First-principles data

Calculations on an ordered monolayer of the carboxylic acid C5H10O2 (R-COOH → RCOO* + ½ H2, R = butyl) on adsorbate-free Ni(111) surface (Γ = 5.5 molecules nm⁻², 2/cell) with BEEF-vdW on rev-vdW-DF2 geometries (remark: not checked against measurements; uncertain by about 0.2 μB) yield an adsorption-induced change in the spin magnetic moment of the ferromagnetic slab of 0.2 μB per molecule.
Calculations on an ordered monolayer of the thiol C18H38S (R-SH → RS* + ½ H2, R = octadecyl) on bare Co(0001) (4.76 molecules per nm², 1 per cell) with rev-vdW-DF2 (remark: not checked against measurements; uncertain by about 0.2 μB) yield an adsorption-induced change in the spin magnetic moment of the ferromagnetic slab of -0.7 μB per molecule.